Compound	System	Functional	Remark	Infrared intensity (per cell, summed over both in-plane directions) [km/mol]
α-cristobalite SiO2(101) with 4.9 single silanols per nm²	band of the O-C stretch of CH2 bonded to C and O (mixed with the rock of CH3 bonded to C; the 2nd highest in wavenumber of 3 such; one mode per cell) at the reacting site after the step O-H* + Hf(OEt)4 → O-Hf(OEt)3* + EtOH, 1.6 nm² cell	GGA-PBEsol	not checked against measurements; the product may have lower forms; rough, from few k-points	110